First-principles data

We ran G0W0@ωB97X-D3(BJ)//ωB97X-D3(BJ) on gaseous Si(CH2SiMe3)Cl3 (name: trichloro(trimethylsilylmethyl)silane) (remark: not checked against measurements) and found that its ionisation energy of occupied level 15, counted from the highest, degenerate levels grouped is 22.3 eV, its ionisation energy of occupied level 16, counted from the highest, degenerate levels grouped is 23.4 eV, its ionisation energy of occupied level 17, counted from the highest, degenerate levels grouped is 25.2 eV and its ionisation energy of occupied level 18, counted from the highest, degenerate levels grouped is 26.2 eV.

When gaseous SiH3(CH2Ph) (name: (benzyl)silane) is calculated with G0W0@ωB97X-D3(BJ)//ωB97X-D3(BJ) (remark: not checked against measurements), the ionisation energy of occupied level 15, counted from the highest, degenerate levels grouped is 22.0 eV, the ionisation energy of occupied level 16, counted from the highest, degenerate levels grouped is 23.5 eV, the ionisation energy of occupied level 17, counted from the highest, degenerate levels grouped is 24.2 eV and the ionisation energy of occupied level 18, counted from the highest, degenerate levels grouped is 26.5 eV.